Calculated properties

Q: What does MEAM (force field) give for MnFeCo$_{2}$ (Imm2) (+2.4% biaxial strain parallel to (001), zero out-of-plane strain)?
A: The strain-induced change in total energy is 17.34 meV atom⁻¹ and the average in-plane normal stress (+ tensile, − compressive) is 9.456 GPa.